At the ωB97M-V//ωB97X-D3(BJ) level, the gas-phase dissociative electron attachment e⁻ + MoO2MeCl → MoO2Me⁻ + Cl (remark: not checked against measurements; a ground state's spin is unsure) shows a thermochemical reaction threshold ΔE(0 K) of 2.47 eV.

According to ωB97M-V//ωB97X-D3(BJ), the gas-phase dissociative ionization e⁻ + SnMe2(OH) → SnMe2⁺ + OH + 2 e⁻ (remark: not checked against measurements) has a thermochemical reaction threshold ΔE(0 K) of 10.47 eV.

At the ωB97M-V//ωB97X-D3(BJ) level, the gas-phase dissociative electron attachment e⁻ + GaCpCl2 → GaCl2 + Cp⁻ (remark: not checked against measurements) shows a thermochemical reaction threshold ΔE(0 K) of 0.80 eV.

At the B2GP-PLYP-D3(BJ)//ωB97X-D3(BJ) level, the dissociative attachment process e + CH<sub>2</sub>(SiCl<sub>3</sub>)<sub>2</sub> → Cl⁻ + SiCl<sub>3</sub>CH<sub>2</sub>SiCl<sub>2</sub> in the gas phase (parent molecule: bis(trichlorosilyl)methane) (remark: not checked against measurements) shows a thermochemical reaction threshold ΔE(0 K) of 1.19 eV.

According to B2GP-PLYP-D3(BJ)//ωB97X-D3(BJ), the H⁺ + Sb + 2e⁻ channel in the electron ionization of gas-phase SbH (remark: not checked against measurements) has a thermochemical reaction threshold ΔE(0 K) of 15.99 eV.

According to CCSD(T)//ωB97X-D3(BJ), the gas-phase dissociative ionization e⁻ + AlH(OSiMe3) → AlH + OSiMe3⁺ (rearranged) + 2 e⁻ (remark: not checked against measurements) has a thermochemical reaction threshold ΔE(0 K) of 10.34 eV.

According to PBE0-D3(BJ)//ωB97X-D3(BJ), the gas-phase dissociative ionization e⁻ + SnF4(SMe2) → SnF3(SMe2) + F⁺ + 2 e⁻ (remark: not checked against measurements) has a thermochemical reaction threshold ΔE(0 K) of 21.93 eV.

At the B2GP-PLYP-D3(BJ)//ωB97X-D3(BJ) level, the gas-phase ion-pair formation e⁻ + SiMe2Cl2 → SiMeCl2⁺ + CH3⁻ + e⁻ (remark: not checked against measurements) shows a thermochemical reaction threshold ΔE(0 K) of 11.17 eV.

At the ωB97M-V//ωB97X-D3(BJ) level, TeI<sub>2</sub>⁻ formation by electron attachment to gas-phase TeI<sub>3</sub> with loss of a neutral iodine atom (remark: not checked against measurements) shows a thermochemical reaction threshold ΔE(0 K) of -2.23 eV.

According to PBE0-D3(BJ)//ωB97X-D3(BJ), dissociative electron attachment to gas-phase BeS yielding S⁻ and Be (remark: not checked against measurements) has a thermochemical reaction threshold ΔE(0 K) of 1.32 eV.

According to CCSD(T)//ωB97X-D3(BJ), the gas-phase dissociative electron attachment e⁻ + P(OEt)2 → P(OEt) + OEt⁻ (remark: not checked against measurements) has a thermochemical reaction threshold ΔE(0 K) of 1.94 eV.

According to B2GP-PLYP-D3(BJ)//ωB97X-D3(BJ), the gas-phase dissociative electron attachment e⁻ + Rh(iPr-amd)(CO)2 → Rh(CO)2⁻ + iPr-amd (iPr-amd: N,N'-diisopropylacetamidinato) (remark: not checked against measurements) has a thermochemical reaction threshold ΔE(0 K) of 1.80 eV.

At the B2GP-PLYP-D3(BJ)//ωB97X-D3(BJ) level, the gas-phase dissociative electron attachment e⁻ + C3H6 → allyl⁻ + H (parent molecule: propene, allyl: allyl radical) (remark: not checked against measurements) shows a thermochemical reaction threshold ΔE(0 K) of 3.18 eV.

According to r²SCAN-D4//ωB97X-D3(BJ), the gas-phase ion-pair dissociation e⁻ + SiFCl → SiCl⁺ + F⁻ + e⁻ (remark: not checked against measurements) has a thermochemical reaction threshold ΔE(0 K) of 10.44 eV.

At the ωB97M-V//ωB97X-D3(BJ) level, the gas-phase dissociative ionization e⁻ + In(OEt)3 → In(OEt)2 + OEt⁺ (rearranged) + 2 e⁻ (remark: not checked against measurements) shows a thermochemical reaction threshold ΔE(0 K) of 9.19 eV.

At the r²SCAN-D4//ωB97X-D3(BJ) level, the gas-phase ion-pair formation e⁻ + IrBr(CO) → Ir(CO)⁺ + Br⁻ + e⁻ (remark: not checked against measurements) shows a thermochemical reaction threshold ΔE(0 K) of 8.40 eV.